{"formula": "outward diffusion of O at the Si-terminated NbSi2(10-12) surface", "case": "the most weakly bound atom of an adsorbed layer of 4.9 O atoms/nm² (5 per cell), with the others left on the surface, from its most stable site 2.15 to 4.3 Å deep to that up to 2.15 Å deep", "xc": "RPBE on rescaled rev-vdW-DF2 geometries", "remark": "not checked against measurements; not the effective barrier, as the route passes a lower minimum that would trap the atom", "energy of the saddle point relative to the starting site (without zero-point energy) [eV]": 0.76}
{"formula": "the transition state in the aqueous cleavage of the Sc-N bond of ScCl2(H2O)-NHSc(OH)2(H2O) (a cluster model of ScN) by water", "case": "3 further explicit waters, in pure water, hydrolysis; at this point: Sc-N breaks and H transfer", "xc": "B3LYP-D4/C-PCM", "Sc-N distance (bond to the leaving group) [Å]": 2.589, "magnitude of the imaginary frequency [cm-1]": 1112}